At the r2SCAN on HSE06 geometries level, Ni on Ga's site in beta-Ga2O3 in C2/m (charge 0, spin 1/2, on the Ga site with 6 O at a mean 2.00 Å, about C1 symmetry, nucleus: Ni with 6 O at 1.89 to 2.12 Å, part of the defect and with the most spin) (remark: transition-metal guests' couplings missed their lab check; the orbital term is left out, and may be large) shows a dipolar hyperfine parameter T for ⁶¹Ni (A∥ = A_iso + 2T) of -65.6 MHz.
According to PBEsol on HSE06 geometries, Ni_Ga in wurtzite GaN (charge 0, spin 3/2, about C3v symmetry, nucleus: Ni with 4 N at 1.94 to 1.95 Å, part of the defect and with the most spin) (remark: transition-metal guests' couplings missed their lab check; the orbital term is left out, and may be large) has a dipolar hyperfine parameter T for ⁶¹Ni (A∥ = A_iso + 2T) of 0.61 MHz.